{"compound": "low-density a-InGaZnO₄ model with ρ = 5.24 g·cm⁻³", "system": "H atom (neighbours Ga at 1.65 Å (which has 3 O), Zn at 1.94 Å (3 O); nearest O at 2.58 and 2.74 Å) at an O vacancy holding one H (charge 0; as H on metal; the missing O was bonded to 1 In, 1 Ga and 1 Zn; nearest metals Ga at 1.9 Å, Zn at 2.3 Å, In at 2.3 Å, Zn at 2.7 Å and In at 3.2 Å)", "method": "HSE06 on r2SCAN geometries", "remark": "not checked against measurements; a learned potential made the glass; it may ionize in a larger cell; this form is never the stable one in HSE06", "¹H isotropic hyperfine coupling constant [MHz]": 33.7, "¹H A-tensor principal value (smallest by absolute value) [MHz]": 30.2, "principal ¹H hyperfine coupling constant of intermediate magnitude [MHz]": 31.6, "principal value of A(¹H) with the largest magnitude [MHz]": 39.3}
{"compound": "amorphous In-Zn-O with In:Zn = 1:3", "system": "H atom (neighbours Zn at 1.61 Å (which has 3 O), Zn at 1.76 Å (4 O); nearest O at 2.67 and 2.73 Å; H at 1.84 Å) at an O vacancy holding two H (charge +1; as two H on metals; the missing O was bonded to 2 In and 2 Zn; nearest metals Zn at 1.8 Å, Zn at 2.4 Å, In at 2.5 Å, In at 2.6 Å and Zn at 2.7 Å)", "method": "DFT (r2SCAN)", "remark": "a learned potential made the glass; the structure isn't a minimum in HSE06; this form is never the stable one in HSE06", "¹H isotropic hyperfine coupling constant [MHz]": 168, "¹H A-tensor principal value (smallest by absolute value) [MHz]": 166, "principal ¹H hyperfine coupling constant of intermediate magnitude [MHz]": 166, "principal value of A(¹H) with the largest magnitude [MHz]": 171}
{"compound": "amorphous InGaZnO_x (In/Ga/Zn molar ratio 1/1/4)", "system": "H atom (neighbours Zn at 1.78 Å (which has 4 O), Zn at 1.79 Å (3 O); nearest O at 2.38 and 2.42 Å) with the most spin in its sphere at interstitial H (charge 0; as H on metal; nearest metals Zn at 1.8 Å, Zn at 1.8 Å, Ga at 3.1 Å, In at 3.1 Å and Zn at 3.2 Å)", "method": "DFT (r2SCAN)", "remark": "a learned potential made the glass; the structure isn't a minimum in HSE06; this form is never the stable one in HSE06", "¹H isotropic hyperfine coupling constant [MHz]": 685, "¹H A-tensor principal value (smallest by absolute value) [MHz]": 683, "principal ¹H hyperfine coupling constant of intermediate magnitude [MHz]": 685, "principal value of A(¹H) with the largest magnitude [MHz]": 687}
{"compound": "amorphous In-Ga-O with In:Ga = 1:5", "system": "H atom (neighbours Ga at 1.69 Å (which has 4 O), Ga at 1.82 Å (4 O); nearest O at 2.65 and 2.68 Å) at an O vacancy holding one H (charge 0; as H on metal; the missing O was bonded to 3 Ga; nearest metals Ga at 1.9 Å, Ga at 1.9 Å, Ga at 2.0 Å, Ga at 3.1 Å and Ga at 3.6 Å)", "method": "HSE06 on r2SCAN geometries", "remark": "not checked against measurements; a learned potential made the glass; this form is never the stable one in HSE06", "¹H isotropic hyperfine coupling constant [MHz]": 76, "¹H A-tensor principal value (smallest by absolute value) [MHz]": 68.3, "principal ¹H hyperfine coupling constant of intermediate magnitude [MHz]": 71.0, "principal value of A(¹H) with the largest magnitude [MHz]": 88.8}